First-principles data

[r2SCAN+rVV10] amorphous Si₃N₄ functionalized with fluorine at 4.3 atoms/nm² and NH at 4.3 groups/nm², reaction Ru(tmm)(CO)3 → Ru(tmm)(CO)2* + CO (Ru(tmm)(CO)3 = tricarbonyl(trimethylenemethane)ruthenium), 1.16 nm² surface unit cell (remark: its edge-sharing tetrahedra may be unusually reactive; one patch of a glass that a learned potential made; the slab has a lower form): d_Ru-N (new bond, product state) = 2.38 Å
[RPBE//rev-vdW-DF2] MoO(NH)Cl₂* → Mo(NH)Cl₂* + O* on the Mo/N-terminated β-Mo₂N(001) surface (remark: the program warned about an electronic state): intrinsic activation energy of the surface step, from the adsorbed reactant = 1.62 eV
[optB88-vdW//rev-vdW-DF2] dissociation of adsorbed AlHCl into adsorbed AlCl and H on Rh(111) (remark: this method puts whole depositions too far uphill; a bond is so stretched that an adsorbate may be little more than its pieces): reaction energy for separately adsorbed reactants and products = -0.06 eV
[HSE06 hybrid DFT] indium gallium zinc oxide (P2/m), W_Ga center, cation-ordered cell, M = 0 μB at charge +3, M = 1 μB at charge +2 (remark: such barriers missed their lab check, and real ones can be far lower): classical activation energy for hole capture at charge +2, from the CC diagram = 0.36 eV
[rev-vdW-DF2] decomposition of surface-bound Al(CH₃)F to surface-bound AlF and CH₃ on aluminum-terminated Al₃Ta(110) (remark: the saddle has no imaginary mode on a rigid slab): TS Al···C distance (bond cleavage) = 4.04 Å, change in forward activation energy on including zero-point energy = -0.02 eV
[PBE0-D3(BJ)//ωB97X-D3(BJ)] gaseous [LiF]2, name: lithium fluoride dimer (remark: not checked against measurements): IE_v = 11.68 eV, adiabatic ionization energy = 10.17 eV
[HSE06 hybrid DFT] monoclinic zirconium(IV) oxide (P2₁/c), Hᵢ–Fᵢ center, charge +1, spin 1/2, about C1 symmetry, nucleus: Zr with 7 O at 2.07 to 2.24 Å, 2.19 Å from the atom with the most spin: C_Q(⁹¹Zr) = -33.5 MHz, EFG asymmetry parameter η = 0.46, Voronoi spin population of the atom = -0.017 electrons, s-projected spin magnetization within the atom's PAW sphere = -0.003 electrons, p-projected spin magnetization within the atom's PAW sphere = -0.001 electrons, atomic d spin population ρ_d (PAW sphere) = -0.013 electrons
[RPBE + transition-state theory with a kT/h prefactor] threefold-coordinated C atom on a top-layer Si site (three C neighbors, one dangling bond) near the polar 4H-SiC/SiO₂ interface in model 4, 0.9 Å into the 4H-SiC from interface 1, the Si face, (0001), of 4H-SiC against SiO2, total charge 0, reaction: C• + HF → C-F + H (remark: one path at one site in one model; not checked against measurements): log10 k_f (k_f in s⁻¹, ZPE-corrected) at 125 °C = -15.3, log10 k_f (k_f in s⁻¹, ZPE-corrected) at 400 °C = -3.6, zero-point-corrected log10 of the reverse reaction rate in s⁻¹ at 125 °C = 4.4, zero-point-corrected log10 of the reverse reaction rate in s⁻¹ at 400 °C = 8.1
[RPBE] Al₄Ca (I4/mmm), Caᵢ center (remark: not checked against measurements): effective energy of formation of the defect at 300 °C, stoichiometric crystal = 3.69 eV
[r2SCAN-D4//ωB97X-D3(BJ)] vapor-phase conversion of TaF₅ and Al(CH₃)₃ into Ta(CH₃)F₄ and Al(CH₃)₂F by exchange of ligands (remark: not checked against measurements): enthalpy of the singlet transition state for step 2 of 2 relative to the separated reactants at 298 K = -75.6 kJ mol⁻¹
[r2SCAN+rVV10//rev-vdW-DF2] the reaction CO* → C* + O* on Ru(10-15) precovered with 14.8 O per nm², 1.35 nm² cell (remark: not checked against measurements; the surface itself rearranges; the layer rearranges into a higher form than its reference, and a lower one may exist; the search may have missed a lower arrangement of the layer): reaction energy for separately adsorbed reactants and products = 2.58 eV
[ωB97X-D3(BJ)] gaseous HfCl2(NEt2)⁺, singlet, rearranged, cation of: dichloro(diethylamido)hafnium: shortest d(Hf–Cl) = 2.302 Å, d(Hf–N) = 1.935 Å
[transition-state theory on r2SCAN+rVV10] OH-terminated amorphous SiO₂ (4.1 OH nm⁻²), reaction [C11H19O2]* + Ru(EtCp)2 → EtCp* + [C11H19O2]Ru(EtCp)* (Ru(EtCp)2 = bis(ethylcyclopentadienyl)ruthenium) at a full inhibitor layer of 2,2,6,6-tetramethyl-3,5-heptanedione (enol) (bound by Hthd + OH* → C11H19O2* + H2O; 1.4 per nm²), less one molecule per cell,, 10 Pa gas pressure, 1.45 nm² cell (remark: not checked against measurements; from a constrained structure, not a true saddle; one patch of a glass that a learned potential made; the final products' energy is unknown; the slab has a lower form; with estimated vibrations): lg(r_net / s⁻¹) per site, competing pathways excluded, T = 150 °C = -66.6, lg(r_net / s⁻¹) per site, competing pathways excluded, T = 250 °C = -54.1, lg(r_net / s⁻¹) per site, competing pathways excluded, T = 350 °C = -45.6
[HSE06 hybrid DFT] 2H-tungsten(IV) selenide (P6₃/mmc), Cd_W center, using elemental reference phases for the atomic chemical potentials (remark: a hybrid suits this metal reservoir poorly; not checked against measurements): midgap formation energy = 4.62 eV, q minimizing the formation energy E_f(q) at E_F = E_g/2 above the VBM = -1 e, E_f(q = 0, E_F = E_VBM) = 4.97 eV, E_f(q = -1, E_F = E_VBM) = 5.37 eV, E_f(q = -2, E_F = E_VBM) = 6.58 eV
[rev-vdW-DF2] TiHNCl on the mixed nitrogen/titanium-terminated TiN (100) surface: shortest Ti–N bond length between adsorbate and surface = 1.97 Å, shortest Ti(adsorbate)–Ti(surface) bond length = 2.74 Å, shortest Cl–Ti bond length between adsorbate and surface = 2.67 Å, shortest H–Ti bond length between adsorbate and surface = 1.97 Å, shortest N–Ti bond length between adsorbate and surface = 1.89 Å, adsorbate Ti–Cl bond length = 2.37 Å
[DD-r2SCAN] Si2N2O (Cmc21), Sn on Si's site, net spin 0 μB at charge 0 and 1 μB at charge -1 (remark: one charge is never the lowest (negative U)): configuration-coordinate difference ΔQ between the q = 0 and q = -1 equilibrium geometries = 4.69 amu^½ Å, largest atomic displacement between the 0 and -1 charge states = 0.61 Å
[rev-vdW-DF2//r2SCAN+rVV10] bare Cu(111), reaction PhCOOH → C7H5O2* + H* (by C-H scission; PhCOOH = benzoic acid), 0.88 nm² cell (remark: r2SCAN+rVV10 missed its lab check on barriers): energy barrier with respect to the adsorbed state = 1.66 eV, transition-state energy relative to the separated reactants = 1.00 eV
[ωB97M-V//ωB97X-D3(BJ)] the gas-phase dissociation Me-amd⁺ (rearranged) → CH3NCCH3⁺ + NMe, parent molecule: the neutral radical of the N,N'-dimethylacetamidinato ligand (remark: not checked against measurements): ΔE_diss(0 K) = 0.81 eV
[ωB97M-V/C-PCM//B3LYP-D4] the aqueous cleavage of the Ti-N bond of Ti(OH)3-NHTi(OH)3 (a cluster model of the oxidised surface of a nitride of Ti) by NH3, 3 further explicit waters, etchant at 1 mol/L, a path on which the metal first binds the new group (remark: this method missed its lab check; the change with temperature is unreliable; the metal has fewer neighbors than in many solids, so may react far more easily than its film; the metal may hold too few waters; ωB97M-V's barriers on metals are below measured ones; forms with a further bridge, which can be much lower, were left out): log10 of the Eyring rate constant per bond (s⁻¹) at 80 °C and 1 M etchant = 6.4
[rev-vdW-DF2//r2SCAN+rVV10] OH-terminated amorphous HfO₂ (6.7 OH nm⁻²), reaction [C5H7O2]* + Hf(NEtMe)4 → NEtMe* + [C5H7O2]Hf(NEtMe)3* (Hf(NEtMe)4 = tetrakis(ethylmethylamido)hafnium) at a full inhibitor layer of acetylacetone (enol) (bound by Hacac + OH* → C5H7O2* + H2O; 3.3 per nm²), 1.19 nm² surface unit cell (remark: not checked against measurements; a product has no bond to the surface, and might desorb; one patch of a glass that a learned potential made): ΔE_rxn (separated reactants → adsorbed products) = -0.50 eV
[DD-PBE0 on HSE06 geometries] diamond cubic elemental silicon, Hᵢ–Pt_Si center, charge 0, spin 1/2, about Cs symmetry, nucleus: Pt with 1 H at 1.62 Å and 4 Si at 2.37 to 2.38 Å, part of the defect and with the most spin: Voronoi spin population of the atom = 0.184 electrons
[rev-vdW-DF2] the reaction SiBr2* → SiBr* + Br* on Si-terminated C54-TiSi2(111) precovered with 17.6 Si per nm², 1.36 nm² cell (remark: the layer has a lower arrangement that the search missed; the barrier may be far too high, as the path may not begin at the reactant's lowest pose; the surface itself rearranges; the layer rearranges into a lower form than its reference; the search may have missed a lower arrangement of the layer): TS Si···Br distance (bond cleavage) = 2.65 Å, magnitude of the TS imaginary frequency with the slab atoms held fixed = 38 cm-1, Bader charge on the adsorbate in the transition state (net) = -0.43 e, change in forward activation energy on including zero-point energy = -0.02 eV
[r2SCAN meta-GGA] carbon (Fd-3m), tensile loading in the [221] direction, uniaxial stress state: strain energy at 13.8% tensile strain = 281.9 meV atom⁻¹, strain energy at 14.4% tensile strain = 301.3 meV atom⁻¹, strain energy at 15% tensile strain = 320.5 meV atom⁻¹
[RPBE on r2SCAN+rVV10 geometries] one Mo atom on free-standing monolayer 1H-WSe2 with O in place of one Se of the upper face (remark: not checked against measurements; assumes that the spin changes freely): crossing barrier from the upper face to the lower face, with the landed adatom as initial state = 0.60 eV, out-of-plane diffusion barrier across the sheet from the bottom side, from the landing site = 0.59 eV